{"formula": "SiO2(101) (α-cristobalite, 4.9 single silanols/nm²)", "case": "band of the Hf-O stretch of OH bonded to Hf (mixed with the Hf-O stretch of O bonded to two Hf; skeletal bend at Hf bonded to five O; one mode per cell) at the reacting site after the step Hf-O-H* + HfCl4 → Hf-O-HfCl3* + HCl (earlier: HfCl4 binds at O-H and loses Cl as HCl, then H2O replaces the grafted group's Cl with OH, releasing HCl (three times)), A_cell = 1.6 nm²", "xc": "GGA-PBEsol", "remark": "such values missed their lab check in r2SCAN+rVV10; the product may have lower forms", "harmonic vibrational frequency [cm-1]": 635}
{"formula": "Si(001)-2×1 with all other surface sites capped by H", "case": "band of the scissor of SiH2 bonded to Cl and Ge (one mode per cell) at the reacting site after the step SiH2Cl2(g) → SiH2Cl* + Cl* (at neighbouring atoms of two dimers in one row (bare Ge and bare Ge)), A_cell = 2.4 nm²", "xc": "GGA-PBEsol", "remark": "the product may have lower forms", "harmonic vibrational frequency [cm-1]": 867}